| crystal | case | theory | remark | Si-H bond distance [angstrom] | Si-N bond distance [angstrom] | d(Si–Si) to the surface [angstrom] | Δz above the uppermost heavy atom of the adsorbate-free surface [angstrom] |
|---|---|---|---|---|---|---|---|
| hydrogen-passivated Si(100)-2×1 surface with a single H on every dimer atom | Si atom (in C4H12NSi; bonded to 2 H and N, and to Si of the surface) of the adsorbed product of the step Si-H* + SiH2(NEt2)2 → Si-SiH2(NEt2)* + HNEt2, coverage 0.85 per nm² | r²SCAN+rVV10 | the product may have lower forms | 1.49 | 1.71 | 2.36 | 2.1 |